Computed values

(110) MgLaCuZn surface (space group F-43m), 4.9 Å slab by DFT-PBEsol → E_surf 1.01 J m-2
(001) PaCl₄ surface (space group I4₁/amd), 5.6 Å slab by DFT-r2SCAN (remark: doubtful: it includes the strain energy of another functional's geometry) → E_surf 0.17 J m-2
(101) CaRuP surface (space group P4/nmm), 10.4 Å slab by DFT-r2SCAN (remark: doubtful: the cells may differ in a second way, such as a distortion that only some of them made, so their differences needn't come from the stated change) → E_surf 1.09 J m-2
(101) Ru₂CoAl₃ surface (space group P4/mmm), 5.6 Å slab by SevenNet-l3i5 (machine-learned potential) → E_surf 2.41 J m-2
(11-20) Na₅HCl₄ surface (space group R-3m), 3.9 Å slab by DFT-PBEsol → E_surf 0.29 J m-2
(11-20) BaPdGe₂ surface (space group R-3m), 12.8 Å slab by MACE-MPA-0 (machine-learned potential) → E_surf 0.61 J m-2
(110) La₂ScAg surface (space group P4mm), 20.1 Å slab by DFT-PBEsol → E_surf 0.90 J m-2
(11-20) BaSrTe₂ surface (space group R3m), 4.7 Å slab by DFT-r2SCAN → E_surf 0.47 J m-2
(11-20) In₅NP₃As surface (space group R3m), 6.1 Å slab by DFT-r2SCAN → E_surf 0.65 J m-2
BaCu2S2 (space group Pnma), (001) surface, 5.1 Å film by DFT-r2SCAN → E_surf 0.59 J m-2
(101) Sc₃Co₂Zn surface (space group P4/mmm), 5.9 Å slab by DFT-PBEsol → E_surf 1.93 J m-2
(010) Ca₆O₅F surface (space group C2/m), 5.1 Å slab by DFT-r2SCAN → E_surf 1.67 J m-2
(11-20) Al₅P₂AsSb₂ surface (space group R3m), 4.1 Å slab by DFT-r2SCAN → E_surf 0.57 J m-2
(100) BaCaCdAsBi surface (space group Cmc2₁), 6.8 Å slab by SG4 (remark: doubtful: it includes the strain energy of another functional's geometry) → E_surf 0.71 J m-2
(100) SrPdP surface (space group I4₁md), 10.5 Å slab by MS1 (remark: doubtful: it includes the strain energy of another functional's geometry) → E_surf 1.01 J m-2
(11-20) K₄ZnSb₂ surface (space group R-3m), 14.8 Å slab by DFT-HSE06 → E_surf 0.26 J m-2